Compound	Symmetry	Theory	Remark	Cs<sub>2</sub>CuMnCl<sub>6</sub>–Cs<sub>2</sub>CuMnI<sub>6</sub> mixing energy (I4/mmm endmembers as reference) [meV per atom]
Cs2CuMnI5Cl	Fmm2	DFT (PBEsol)	doubtful: the cell and its end members may not have kept one structure	2.793